1. reaction Mo(N(CH3)2)4(g) + 4 O2(g) → Mo(s) + 8 CO(g) + 12 H2(g) + 2 N2(g): optB88-vdW//rev-vdW-DF2 (remark: this method missed its lab check, putting depositions too far uphill) reaction energy from total electronic energies -3.76 eV, reaction free energy at 200 °C with each gas at 1 bar -17.53 eV, reaction free energy at 300 °C with each gas at 1 bar -19.82 eV, reaction free energy at 400 °C with each gas at 1 bar -22.13 eV
2. reaction Rh(EtCp)(chd)(g) + 39/4 O2(g) → Rh(s) + C6H6(g) + 7 CO2(g) + 11/2 H2O(g), chd: 1,3-cyclohexadiene: RPBE//rev-vdW-DF2 (remark: this method missed its lab check, putting depositions too far uphill) reaction energy from total electronic energies -40.36 eV, reaction free energy at 200 °C with each gas at 1 bar -41.91 eV, reaction free energy at 300 °C with each gas at 1 bar -42.27 eV, reaction free energy at 400 °C with each gas at 1 bar -42.64 eV
3. reaction Cu(acac)2(g) + 7/2 [AlH(CH3)2]2(g) → CuAl(s) + Al(acac)(CH3)2(g) + AlH2(acac)(g) + 4 Al(CH3)3(g) + 5/2 H2(g), acac: acetylacetonate: rev-vdW-DF2 (remark: this method missed its lab check, putting depositions too far uphill) reaction energy from total electronic energies -2.48 eV, reaction free energy at 200 °C with each gas at 1 bar -5.47 eV, reaction free energy at 300 °C with each gas at 1 bar -6.03 eV, reaction free energy at 400 °C with each gas at 1 bar -6.60 eV
4. reaction Ru(acac)3(g) + 3/2 CH3CH2OH(g) → Ru(s) + 3/2 CH3CHO(g) + 6 C2H4(g) + 3 CO2(g), acac: acetylacetonate: RPBE//rev-vdW-DF2 (remark: this method missed its lab check, putting depositions too far uphill) reaction energy from total electronic energies 1.80 eV, reaction free energy at 200 °C with each gas at 1 bar -4.83 eV, reaction free energy at 300 °C with each gas at 1 bar -6.07 eV, reaction free energy at 400 °C with each gas at 1 bar -7.30 eV
5. reaction 2 RuSi(s) + RuO4(g) → 2 SiO2(s) + 3 Ru(s): RPBE//rev-vdW-DF2 (remark: this method missed its lab check, putting depositions too far uphill) reaction energy from total electronic energies -9.77 eV, reaction free energy at 200 °C with each gas at 1 bar -8.55 eV, reaction free energy at 300 °C with each gas at 1 bar -8.32 eV, reaction free energy at 400 °C with each gas at 1 bar -8.10 eV
6. reaction Ir(C2H4)2(acac)(g) + 3/2 N2H4(g) → Ir(s) + 2 C2H4(g) + 3 HCN(g) + 2 CO(g) + 5 H2(g), acac: acetylacetonate: RPBE//rev-vdW-DF2 (remark: this method missed its lab check, putting depositions too far uphill) reaction energy from total electronic energies 5.20 eV, reaction free energy at 200 °C with each gas at 1 bar -2.84 eV, reaction free energy at 300 °C with each gas at 1 bar -4.20 eV, reaction free energy at 400 °C with each gas at 1 bar -5.56 eV
7. the reaction 2 Sc(MeCp)3(g) + Al(N(CH3)2)3(g) → Sc2Al(s) + 6 cyclo[C(CH2)CHCHCHCH](g) + 3/2 C2H2(g) + 3 HCN(g) + 9 H2(g): rev-vdW-DF2 (remark: this method missed its lab check, putting depositions too far uphill) reaction energy from total electronic energies 24.96 eV, reaction free energy at 200 °C with each gas at 1 bar 11.05 eV, reaction free energy at 300 °C with each gas at 1 bar 8.70 eV, reaction free energy at 400 °C with each gas at 1 bar 6.33 eV
8. reaction Ti(N(CH3)2)3Cp(g) + 2 [Al(N(CH3)2)3]2(g) → Al3Ti(s) + AlCp(g) + 15 CH3NCH2(g) + 15/2 H2(g): optB88-vdW//rev-vdW-DF2 (remark: this method missed its lab check, putting depositions too far uphill) reaction energy from total electronic energies 27.21 eV, reaction free energy at 200 °C with each gas at 1 bar 9.22 eV, reaction free energy at 300 °C with each gas at 1 bar 6.06 eV, reaction free energy at 400 °C with each gas at 1 bar 2.89 eV
9. the reaction Co(tmeda)Cl2(g) + 3 SiH4(g) → CoSi2(s) + tmeda(g) + SiCl2(g) + 6 H2(g), tmeda: tetramethylethylenediamine: rev-vdW-DF2 (remark: this method missed its lab check, putting depositions too far uphill) reaction energy from total electronic energies -1.40 eV, reaction free energy at 200 °C with each gas at 1 bar -3.87 eV, reaction free energy at 300 °C with each gas at 1 bar -4.31 eV, reaction free energy at 400 °C with each gas at 1 bar -4.78 eV
10. reaction Ti(N(CH3)2)3Cp(g) + Al(CH3)3(g) → TiAl(s) + 15/4 C2H4(g) + 3 HCN(g) + 7/2 CH4(g): rev-vdW-DF2 (remark: this method missed its lab check, putting depositions too far uphill) reaction energy from total electronic energies 6.26 eV, reaction free energy at 200 °C with each gas at 1 bar 0.01 eV, reaction free energy at 300 °C with each gas at 1 bar -1.17 eV, reaction free energy at 400 °C with each gas at 1 bar -2.34 eV
11. reaction Ni(iPr-dad)2(g) + 2 SiH4(g) → NiSi2(s) + iPr-dad(g) + CH3CHCH2(g) + CH2CCH2(g) + 2 HCN(g) + 6 H2(g), iPr-dad: 1,4-diisopropyl-1,4-diazabutadiene: RPBE//rev-vdW-DF2 (remark: this method missed its lab check, putting depositions too far uphill) reaction energy from total electronic energies 3.42 eV, reaction free energy at 200 °C with each gas at 1 bar -3.16 eV, reaction free energy at 300 °C with each gas at 1 bar -4.34 eV, reaction free energy at 400 °C with each gas at 1 bar -5.53 eV
12. reaction Pt(CH3)2(cod)(g) + SiH3N(CH3)2(g) → PtSi(s) + CH3NCH2(g) + 5 C2H2(g) + 6 H2(g), cod: 1,5-cyclooctadiene: r2SCAN+rVV10//rev-vdW-DF2 (remark: this method missed its lab check, putting depositions too far uphill) reaction energy from total electronic energies 13.60 eV, reaction free energy at 200 °C with each gas at 1 bar 5.20 eV, reaction free energy at 300 °C with each gas at 1 bar 3.77 eV, reaction free energy at 400 °C with each gas at 1 bar 2.31 eV
13. reaction 3 Ir(acac)3(g) + 5/2 Si2H6(g) → Ir3Si5(s) + 9/2 CH3CHCH2(g) + 9 CH2CO(g) + 9/2 C2H4(g) + 9/2 CO2(g) + 15/2 H2(g), acac: acetylacetonate: r2SCAN+rVV10//rev-vdW-DF2 (remark: this method missed its lab check, putting depositions too far uphill) reaction energy from total electronic energies 10.66 eV, reaction free energy at 200 °C with each gas at 1 bar -9.40 eV, reaction free energy at 300 °C with each gas at 1 bar -13.13 eV, reaction free energy at 400 °C with each gas at 1 bar -16.84 eV
14. reaction Co(iPr-dad)2(g) + 37/2 AlH(CH3)2(g) → CoAl(s) + 35/2 AlH2(CH3)(g) + 21/2 CH3CCH(g) + 4 HCN(g) + 14 H2(g), iPr-dad: 1,4-diisopropyl-1,4-diazabutadiene: optB88-vdW//rev-vdW-DF2 (remark: this method missed its lab check, putting depositions too far uphill) reaction energy from total electronic energies 40.45 eV, reaction free energy at 200 °C with each gas at 1 bar 18.50 eV, reaction free energy at 300 °C with each gas at 1 bar 14.94 eV, reaction free energy at 400 °C with each gas at 1 bar 11.41 eV
15. reaction Sc(acac)3(g) + 3 [AlI3]2(g) + 6 H2(g) → Al3Sc(s) + 3 Al(acac)I2(g) + 12 HI(g), acac: acetylacetonate: optB88-vdW//rev-vdW-DF2 (remark: this method missed its lab check, putting depositions too far uphill) reaction energy from total electronic energies 12.51 eV, reaction free energy at 200 °C with each gas at 1 bar 8.52 eV, reaction free energy at 300 °C with each gas at 1 bar 7.79 eV, reaction free energy at 400 °C with each gas at 1 bar 7.07 eV
16. the reaction Cu(P(CH3)3)Cp(g) + 9/2 [AlH(CH3)2]2(g) → CuAl2(s) + AlCp(g) + 6 Al(CH3)3(g) + P(CH3)3(g) + 9/2 H2(g): optB88-vdW//rev-vdW-DF2 (remark: this method missed its lab check, putting depositions too far uphill) reaction energy from total electronic energies 3.23 eV, reaction free energy at 200 °C with each gas at 1 bar -1.83 eV, reaction free energy at 300 °C with each gas at 1 bar -2.79 eV, reaction free energy at 400 °C with each gas at 1 bar -3.74 eV
17. the reaction Ni(CH2CHCH2)Cp(g) + SiH3N(CH3)2(g) → NiSi(s) + 8/5 CpH(g) + CH3NCH2(g) + 11/5 H2(g): RPBE//rev-vdW-DF2 (remark: this method missed its lab check, putting depositions too far uphill) reaction energy from total electronic energies 0.02 eV, reaction free energy at 200 °C with each gas at 1 bar -1.92 eV, reaction free energy at 300 °C with each gas at 1 bar -2.26 eV, reaction free energy at 400 °C with each gas at 1 bar -2.61 eV
18. reaction 31 NiCp2(g) + 12 SiCl4(g) + 55 H2(g) → Ni31Si12(s) + 62 CpH(g) + 48 HCl(g): rev-vdW-DF2 (remark: this method missed its lab check, putting depositions too far uphill) reaction energy from total electronic energies -13.60 eV, reaction free energy at 200 °C with each gas at 1 bar -22.89 eV, reaction free energy at 300 °C with each gas at 1 bar -25.74 eV, reaction free energy at 400 °C with each gas at 1 bar -28.30 eV
19. reaction Ir(CH2CHCH2)(CO)3(g) + 2 Al(CH3)2Cl(g) → IrAl(s) + Al(CH3)Cl2(g) + CH3CHCH2(g) + 3/2 C2H2(g) + 3 CO(g) + 5/2 H2(g): r2SCAN+rVV10//rev-vdW-DF2 (remark: this method missed its lab check, putting depositions too far uphill) reaction energy from total electronic energies 4.81 eV, reaction free energy at 200 °C with each gas at 1 bar 0.60 eV, reaction free energy at 300 °C with each gas at 1 bar -0.14 eV, reaction free energy at 400 °C with each gas at 1 bar -0.88 eV
20. balanced reaction 2 Ni(CO)4 + 3 SiH2Cl2 → Ni2Si + 2 SiHCl3 + 8 CO + 2 H2 (solid Ni2Si, all other species gaseous): RPBE//rev-vdW-DF2 (remark: this method missed its lab check, putting depositions too far uphill) reaction energy from total electronic energies 3.74 eV, reaction free energy at 200 °C with each gas at 1 bar -1.00 eV, reaction free energy at 300 °C with each gas at 1 bar -1.89 eV, reaction free energy at 400 °C with each gas at 1 bar -2.77 eV
21. the reaction 1/2 IrSi(s) + Ir(C2H4)2Cp(g) → 1/2 Ir3Si(s) + 23/4 C(s) + 13/4 CH4(g): rev-vdW-DF2 (remark: this method missed its lab check, putting depositions too far uphill) reaction energy from total electronic energies -5.18 eV, reaction free energy at 200 °C with each gas at 1 bar -6.49 eV, reaction free energy at 300 °C with each gas at 1 bar -6.73 eV, reaction free energy at 400 °C with each gas at 1 bar -6.96 eV
22. the reaction 3 Mo(N(CH3)2)4(g) + 1/2 Si2Cl6(g) → Mo3Si(s) + 12 CH3NCH2(g) + 9/2 H2(g) + 3 HCl(g): optB88-vdW//rev-vdW-DF2 (remark: this method missed its lab check, putting depositions too far uphill) reaction energy from total electronic energies 11.35 eV, reaction free energy at 200 °C with each gas at 1 bar -1.90 eV, reaction free energy at 300 °C with each gas at 1 bar -4.24 eV, reaction free energy at 400 °C with each gas at 1 bar -6.59 eV
23. reaction Ta(CH3O)5(g) + 2 SiH3CH3(g) → TaSi2(s) + 5 CO(g) + 19/2 H2(g) + 2 CH4(g): rev-vdW-DF2 (remark: this method missed its lab check, putting depositions too far uphill) reaction energy from total electronic energies 9.47 eV, reaction free energy at 200 °C with each gas at 1 bar -0.38 eV, reaction free energy at 300 °C with each gas at 1 bar -2.05 eV, reaction free energy at 400 °C with each gas at 1 bar -3.73 eV
24. reaction RhH(PF3)4(g) + AlCl3(g) + H2(g) → RhAl(s) + 4 PF3(g) + 3 HCl(g): optB88-vdW//rev-vdW-DF2 (remark: this method missed its lab check, putting depositions too far uphill) reaction energy from total electronic energies 2.97 eV, reaction free energy at 200 °C with each gas at 1 bar -0.13 eV, reaction free energy at 300 °C with each gas at 1 bar -0.72 eV, reaction free energy at 400 °C with each gas at 1 bar -1.30 eV